FrNaF$_{2}$ (space group P4/nmm, #129) by DFT (r2SCAN) → shortest Na–F distance 2.22 Å, shortest Fr–F distance 3.03 Å
Pt$_{5}$P$_{2}$ (space group C2/c, #15) by DFT (r2SCAN) → unscreened Drude plasma energy 3.60 eV, solar absorptance of an opaque sample 42 %, light transmittance τ$_{v}$ of a 10 nm layer 21 %, interband ε$_{2}$ averaged over 800–2500 nm 36
Rb$_{4}$PoO (space group Cmcm, #63) by hybrid DFT (HSE06) → theoretical direct gap E$_{g}$^dir 1.86 eV, theoretical band gap with SOC 1.68 eV, theoretical min. direct gap (incl. SOC) 1.80 eV
Cs$_{2}$Mg(SO$_{4}$)$_{2}$·6H$_{2}$O (space group P2$_{1}$/c, #14) by DFT (r2SCAN) → elastic modulus c$_{44}$ 8.6 GPa, elastic modulus c$_{55}$ 13.4 GPa, elastic modulus c$_{66}$ 5.2 GPa, elastic modulus c$_{15}$ -5.5 GPa, elastic modulus c$_{25}$ 1.5 GPa, elastic modulus c$_{35}$ -3.8 GPa
Rh$_{4}$Cu$_{2}$B$_{3}$ (space group Amm2, #38) by DFT (r2SCAN) → atomic volume 11.0 Å³/atom
V$_{3}$Ir$_{4}$Al$_{8}$ (space group Pm$\bar{3}$m, #221) by DFT (r2SCAN) → intraband plasma frequency 3.86 eV, root mean square (RMS) electron velocity on the Fermi surface 3.90 ×10⁵ m/s, resistivity–mean free path product (ρλ) 15.2 ×10⁻¹⁶ Ω m², current spin polarisation P -27 %
LaRh$_{6}$As$_{4}$ (space group P$\bar{6}$m2, #187) by DFT (r2SCAN) → imaginary part of the interband dielectric function at 0.5 eV 33, imaginary part of the interband dielectric function at 0.75 eV 27, imaginary part of the interband dielectric function at 1 eV 22, imaginary part of the interband dielectric function at 1.25 eV 20, imaginary part of the interband dielectric function at 1.5 eV 21, imaginary part of the interband dielectric function at 2 eV 23
Ca$_{2}$AlSn (space group P2$_{1}$/m, #11) by DFT (r2SCAN) → Al-site V$_{zz}$ 0.77 ×10²¹ V/m², quadrupole asymmetry parameter for aluminum 0.78, magnitude of e²qQ/h at the Al site 2.72 MHz, highest zero-field quadrupole resonance frequency of the Al nuclei 0.747 MHz, Sn-site V$_{zz}$ -2.15 ×10²¹ V/m², quadrupole asymmetry parameter for tin 0.14